Calculated properties

Compound; System; Functional; Remark; Result
Si(001)-(2×1):H surface with SB steps of the rebonded type, bare only at the reaction site; reaction Si2H6(g) → SiH3* + SiH3* (dissociative adsorption) at two neighbouring rebonded atoms at a step's foot (bare Si and bare Si), slab model with a 4.73 nm² lateral cell; rev-vdW-DF2//r2SCAN+rVV10; not checked against measurements; "adsorption energy before reaction (negative if bound) -0.44 eV; reaction energy (from the separated reactants to the product) -2.74 eV"
amorphous SiO₂ with an OH coverage of 4.1 nm⁻²; etch step (*O)3Si(OH) + HBr(g) → (*O)3SiBr + H2O(g) (HBr replacing OH), four-coordinate silicon site, initial bond distances to oxygen 1.59, 1.61, 1.64 and 1.65 Å, 1.45 nm² cell; HSE06-D3(BJ)//r2SCAN+rVV10; "not checked against measurements; one patch of a glass that a learned potential made; one site of one small amorphous model; the surface is metastable, as it has a lower form"; "adsorption energy before reaction (negative if bound) -0.48 eV; reaction energy (from the separated reactants to the separated products) 0.55 eV; reaction energy (from the separated reactants to the adsorbed products, before desorption) 0.31 eV; desorption energy of the gaseous product 0.23 eV"
(2×1) phase of Cl-covered Si(001); "reaction GeH4(g) + Cl* → GeH3* + HCl(g) (exchange with a surface group; the two bonds swap partners) at a surface Ge atom next to Si, slab model with a 2.36 nm² lateral cell"; rev-vdW-DF2//r2SCAN+rVV10; not checked against measurements; "adsorption energy before reaction (negative if bound) -0.13 eV; reaction energy (from the separated reactants to the separated products) 0.07 eV; reaction energy (from the separated reactants to the adsorbed products, before desorption) 0.24 eV"